First-principles data

| crystal | space group | system | method | remark | anisotropic hf constant b(¹⁸¹Ta) (defined by A∥ = a + 2b) [MHz] |
|---|---|---|---|---|---|
| monoclinic zirconium(IV) oxide | P2_1/c | complex of a Sr dopant on a Zr site and a Ta dopant on a Zr site, charge 0, spin 1/2, about C1 symmetry, nucleus: Ta with 7 O at 1.86 to 2.26 Å, part of the defect, 3.92 Å from the atom with the most spin | DD-PBE0 on HSE06 geometries | transition-metal guests' couplings missed their lab check; this charge is never the stable one; the isotropic part lacks core polarization | 0.11 |